We ran PBEsol on CoSr₂O₂Cl₂ (space group I4/mmm, no. 139) and found that its formation energy from the elements is -2.14 eV atom⁻¹. We ran PBEsol on CuIr₂Hf (space group I4/mmm, no. 139) and found that its formation energy from the elements is -0.47 eV atom⁻¹.